* HgMnF6 (space group R-3), neutral Hg vacancy, 32-atom cell, from the pure elements: MS-PBEl (remark: doubtful: it includes the strain energy of another functional's geometry) formation energy E_f 5.00 eV
* rhombohedral CdSnO₃, S atom occupying an O lattice site, substitution level 1/24: SevenNet-l3i5 (machine-learned potential) substitutional energy 2.50 eV
* TiMnRuAl (space group F4̄3m, #216), (110) surface plane, d_slab = 8.4 Å: GGA-PBEsol surface energy per unit area 2.41 J m⁻²
* LaYSbO₂ (space group I4mm, #107): GGA-PBEsol N(E) within ~0.2 eV of E_F 0.154 states/eV per atom
* NiAu (space group P4/nmm, #129), (001) surface plane, d_slab = 6.9 Å: optPBE-vdW E_vac − E_F 5.22 eV
* Au₂CuIn (space group I4/mmm, #139), (100) surface plane, d_slab = 6.3 Å: r²SCAN nearest-neighbor distance averaged over all atoms 2.760 Å, separation of the film's two opposite outermost atomic planes 4.921 Å, shortest nearest-neighbor distance 2.668 Å
* Cd₃STe₂ (space group P3m1, #156), (112̄0) surface plane, d_slab = 4.4 Å: WC (remark: doubtful: it includes the strain energy of another functional's geometry) surface energy per unit area 0.26 J m⁻²
* In₃Al₂AsSb₄ (space group C2, #5), Si atom occupying a Sb lattice site (site 3 of 4), substitution level 1/12: r²SCAN a-axis length 6.245 Å, unit-cell parameter b 31.52 Å, c lattice constant 4.421 Å, average distance from the dopant site to its 4 nearest neighbors 2.474 Å, ΔV/V (per-atom volumes) -1.585 %
* HfO2 (space group Pca21), In substituting for Hf, 1 in 8: GGA-PBEsol total magnetization of the cell 0.999 Bohr magnetons, maximum atom-resolved spin moment 0.121 Bohr magnetons
* CsCl-type PdAl, Ge atom occupying an Al lattice site, substitution level 1/16: r2SCAN+rVV10 N(E) within ~0.4 eV of E_F 0.324 states/eV per atom
* FeCo₄ (space group P3̄m1, #164): GGA-PBEsol magnetic moment per atom 1.69 μB per atom; vs measured: Fe0.2Co0.8 (alloy): saturation moment per atom 1.95 μB
* AgIn5 (space group Cmmm), (010) surface, 19.6 Å film: r²SCAN nearest-neighbor distance averaged over all atoms 3.181 Å, separation of the film's two opposite outermost atomic planes 18.25 Å, shortest nearest-neighbor distance 3.168 Å
* Ni₂GeO₄ (space group Fd3̄m, #227): r2SCAN+rVV10 maximum atom-resolved spin moment 1.675 Bohr magnetons; vs measured: ordered moment 2.2 μB (cubic, for Ni, 4.2 K)
* PbTiO₃ (space group P2₁/m, #11), neutral vacancy on the O sublattice (1-fold site), 30 atoms per supercell, pure elements as reference: DFT-LDA (remark: doubtful: it includes the strain energy of another functional's geometry) formation energy E_f 5.13 eV
* CaAu2Ge2 (space group I4/mmm), Sb substituting for Ge, 1 in 10: HSE substitutional energy -0.05 eV
* La2InBi5 (space group Cmmm), Hg substituting for In, 1 in 4: r²SCAN N(E) within ~0.4 eV of E_F 0.579 states/eV per atom
* CuAgPbTe₃ (space group P1, #1): HSE theoretical band gap E_g 0.00 eV
* RbPO3 (space group P21/c), (100) surface, 11.9 Å film: r²SCAN ionisation energy 6.48 eV
* MgCu₂SiSSe₃ (space group Cm, #8), (010) surface plane, d_slab = 11.9 Å: r²SCAN ionisation energy 5.62 eV
* BaLaAgS₃ (space group P2₁/m, #11), (010) surface plane, d_slab = 6.4 Å: HSE theoretical direct band gap 2.285 eV
* Sr₂RuGa₃ (space group P6₃/mmc, #194): GGA-PBEsol (remark: without LO-TO splitting) highest optical phonon frequency at Γ 212 1/cm
* LiCa₂ReO₆ (space group C2/m, #12), neutral Re antisite on the Li site, periodic cell with 40 atoms: r²SCAN theoretical width of the largest electronic gap close to E_F 1.653 eV, theoretical E_LUMO − E_HOMO 0.000 eV
* Cd₂SiO₄ (space group Fddd, #70), neutral vacancy on the O sublattice, periodic cell with 28 atoms: r2SCAN+D4 theoretical width of the largest electronic gap close to E_F 1.950 eV, theoretical E_LUMO − E_HOMO 1.950 eV
* TiSn₄S₅Se₅, neutral vacancy on the Se sublattice (site 4 of 5) in a sheet, periodic cell with 30 atoms: r²SCAN theoretical width of the largest electronic gap close to E_F 0.518 eV, theoretical E_LUMO − E_HOMO 0.518 eV
* ZnAl (space group P4/nmm, #129), (100) surface plane, d_slab = 9.8 Å: HSE theoretical band gap E_g 0.00 eV
* Cs₂SeTe₂ (space group Cmc2₁, #36): rSCAN (remark: doubtful: it includes the strain energy of another functional's geometry) ΔE_f -0.86 eV atom⁻¹
* Sn₆SiO₈ (space group F4̄3m, #216), Bi atom occupying a Si lattice site, substitution level 1/4: r2SCAN+rVV10 maximum atom-resolved spin moment 0.015 Bohr magnetons
* TiNbSi4 (space group C2/m), (001) surface, 7.2 Å film: DFT-LDA N(E) within ~0.2 eV of E_F 0.490 states/eV per atom
* HfZr₂CN₂ (space group I4/mmm, #139): DFT-LDA (remark: doubtful: it includes the strain energy of another functional's geometry) ΔE_f -1.81 eV atom⁻¹
* Nb₅Se₄ (space group I4/m, #87), Pb atom occupying a Nb lattice site (7-fold site), substitution level 1/15: HSE N(E) within ~0.4 eV of E_F 0.388 states/eV per atom
* Sr₂Au₄AgGa₃ (space group C222, #21), neutral Ag antisite on the Au site (site 1 of 3), periodic cell with 30 atoms: HSE03 N(E) within ~0.4 eV of E_F 0.380 states/eV per atom
* ScPtGe (space group Pnma, #62), neutral Pt antisite on the Ge site, 24 atoms per supercell, pure elements as reference: r2SCAN+SOC (remark: doubtful: it includes the strain energy of another functional's geometry) formation energy E_f 0.61 eV